Calculated properties

Q: What does PBEsol give for Hg₇S₆Se (space group #160) (cell parameters taken from Cd₇S₆Se)?
A: The calculated electronic band gap is 0.0 eV.

Task: estimate the evGW0@r²SCAN result for Mg₃ZnSe₄ (space group #8).
Answer: calculated electronic band gap 3.9 eV